r²SCAN ΔSCF predicts that gallium-site silver (Ag(Ga)) in InGaZnO4 [P2/m] (Ga and Zn ordered in rows, charge -2, atom: O with 1 Ga at 1.81 Å, 2 Zn at 1.90 to 2.05 Å and 1 Ag at 2.29 Å, 2.3 Å from the defect) (remark: such values missed their lab check) has an O 1s core-level shift relative to the same site in the perfect crystal of -1.51 eV, a ΔEB(O 1s) relative to the perfect-crystal O site average of -1.24 eV, an initial-state contribution to the O 1s core-level shift relative to the same site in the perfect crystal of -1.40 eV and a core-hole screening component of the oxygen 1s XPS chemical shift vs. the same crystallographic site in the defect-free crystal of -0.11 eV.
RPBE ΔSCF on r²SCAN+rVV10 geometries predicts that an O atom (bonded to C and Si) of intact adsorbed Si(OEt)4 on bare Ru(0001) (coverage 0.99 per nm²) (remark: not checked against measurements; the hole is probably overscreened in this small cell; a charge-transfer final state, so the main line may lie higher) has a core-level O 1s binding-energy shift (relative to O bonded to C and Si in gaseous Si(OEt)4, after adding the adsorbate-free surface's work function) of 1.03 eV.
r²SCAN+rVV10 predicts that tricarbonyl(2,3-dimethylbutadiene)ruthenium adsorbed on methylated amorphous SiO2 with 2.8 Si-CH3/nm² and 1.4 OH/nm² (model of SiOCH) (cell footprint 1.45 nm²) (remark: one patch of a glass that a learned potential made; the slab may have a lower form) has a shortest oxygen–hydrogen distance, from the molecule to the surface of 2.14 angstrom and a net Bader charge of the adsorbed molecule of 0.00 e.
r²SCAN+rVV10 predicts that the reaction O-H* + MoO2Cl2 → O-MoO2Cl* + HCl at a full inhibitor layer of acetic acid (bound by AcOH + OH* → C2H3O2* + H2O; 5.4 per nm²), less one molecule per cell, on amorphous Al2O3 with 7.2 OH per nm² (1.11 nm² cell) (remark: one patch of a glass that a learned potential made; the reference layer relaxed to a lower form; the slab has a lower form) has a Bader partial charge on the reacting O atom in the transition-state structure of -1.41 e, a Bader partial charge on the reacting H atom in the transition-state structure of 0.48 e, a Bader partial charge on the reacting Mo atom in the transition-state structure of 2.58 e and a Bader partial charge on the reacting Cl atom in the transition-state structure of -0.55 e.
r²SCAN on r²SCAN+rVV10 geometries predicts that an O vacancy at the 180° domain wall on (010) in polar orthorhombic (Pca2₁) HfO2 (defect of charge +2 at the 4-coordinated O site (0.25, 0.25, 0.25) in paraelectric parent coordinates, one per 53 Å² of wall, tetragonal pattern unreversed, polar layers unshifted) (remark: not checked against measurements; the wall slides freely from some places; uncorrected for its images' field, which can attract the wall) has a defect–wall interaction energy, with attraction counted as positive of 0.738 eV.
r2SCAN gives the Σ59 (553)[1-10] symmetric tilt grain boundary in bcc Mo a maximum interstitial hole radius (hole center to nearest nucleus) of 2.14 angstrom.
RPBE at r²SCAN's lattice predicts that the complex formed by silicon-site phosphorus and silicon-site magnesium (P(Si)–Mg(Si)) in beta-Si3N4 [P63/m] (charge -1, C1 symmetry, local vibrational mode: the highest of 4 found about its light atoms, mostly of atoms other than the defect's P) (remark: further local modes may be missing) has an ω_harm of 1205 cm⁻¹.
PBEsol (partly with r²SCAN force constants) + T-matrix and Boltzmann transport predicts that a manganese interstitial defect (Mn(i)) in 4H-SiC (4H polytype, +1 charge state, defect concentration 1×10²⁰ cm⁻³, free-carrier scattering neglected) (remark: the same calculation in r2SCAN missed its lab check on dopants that give free carriers; the defect's scattering is probably a little low) has a mean phonon-defect scattering rate τ⁻¹ at 2 THz from the force-constant perturbation VK alone of 0.051 ns⁻¹, a mean phonon-defect scattering rate τ⁻¹ at 3 THz from the force-constant perturbation VK alone of 0.26 ns⁻¹, a mean phonon-defect scattering rate τ⁻¹ at 4 THz from the force-constant perturbation VK alone of 0.82 ns⁻¹, a mean phonon-defect scattering rate τ⁻¹ at 6 THz from the force-constant perturbation VK alone of 5.8 ns⁻¹, a mean phonon-defect scattering rate τ⁻¹ at 8 THz from the force-constant perturbation VK alone of 67 ns⁻¹ and a mean phonon-defect scattering rate τ⁻¹ at 12 THz from the force-constant perturbation VK alone of 94 ns⁻¹.